Within ωB97M-V//r2SCAN+rVV10, the reaction AlCl3* + TMEDA(g) → AlCl3(TMEDA)* (TMEDA = tetramethylethylenediamine) at a top Al atom (originally bonded to 3 O) on bare a-Al2O3 (surface area of 1.11 nm² per cell) (remark: not checked against measurements; a state may be metastable; one patch of a glass that a learned potential made) is found to have a reaction energy of the ligand uptake step of -1.24 eV.